According to MACE-MPA-0 (machine-learned potential), Pt3TiSi6 [P3m1] has an incompressibility of 137 GPa.
At the hybrid DFT (HSE06) level, a thin (101)-oriented layer of Pd4Si (approx. thickness 9 Å, Pt instead of the outermost Pd) shows a calculated band gap of 0.00 eV.
At the DFT (LDA) level, a neutral Ga-on-Al antisite (next to 2 As and 2 P) in Ga2Al2P3As [Pm] (32-atom cell) shows a calculated maximum gap around the Fermi energy of 1.283 eV and a calculated occupied-unoccupied gap of 1.283 eV.
At the MGGAC level, Rb2AuCuTe2 [C2/m] shows an effective mass of electrons of 0.38 mₑ.